Within hybrid DFT (HSE06), MgSn3O7 [P-1, no. 2] is found to have a computed band gap of 3.33 eV.

Within r2SCAN+rVV10, CuAl2VN4 [I-42m, no. 121] is found to have a calculated density of 4.39 g/cm3 and a crystal binding energy relative to isolated atoms of 5.53 eV per atom.

a (103)-oriented KCu2Si2 surface [I4/mmm, no. 139] was studied in DFT (r2SCAN), where its γ_surf equals 0.40 J m-2.

Within r2SCAN+rVV10, a (001)-oriented Cs3Ir2Ge2 surface [I4/mmm, no. 139] is found to have a γ_surf of 0.09 J m-2.

Within r2SCAN+U+rVV10, the (100) surface of TaVO5 [C2/c] is found to have a γ_surf of 0.84 J m-2.

Within r2SCAN+rVV10, Si5C5H2 [Cmc21, no. 36] is found to have a magnetization M of 0.00 Bohr magnetons per atom.

CsSc4O2N3 [R-3m, no. 166] was studied in r2SCAN+rVV10, where its formation energy from the elements equals -2.49 eV per atom.

The (0001) surface of CaPbMg7Si7F48 [R3] was studied in DFT (r2SCAN), where its γ_surf equals 0.70 J m-2.

Within r2SCAN+rVV10, NaMg2Hf3 [P-6m2] is found to have a formation energy from the elements of 0.10 eV per atom.

Within DFT (r2SCAN), Ca2NbSbO7 [Ima2, no. 46] is found to have a cell volume per atom of 12.8 Å^3/atom.

Within DFT (r2SCAN), Zr2Mn3Si [P63/mmc, no. 194] is found to have a calculated density of 6.39 g/cm3, an energy above the lowest-energy combination of other phases of 68 meV atom⁻¹, a crystal binding energy relative to isolated atoms of 4.69 eV per atom and an electronic density of states at the Fermi level N(EF) of 0.62 per eV per atom.

Ca3MoO6 [R3] was studied in r2SCAN, at 0 K, by one route, where its spontaneous electric polarisation (Ps) equals 53.1 μC/cm².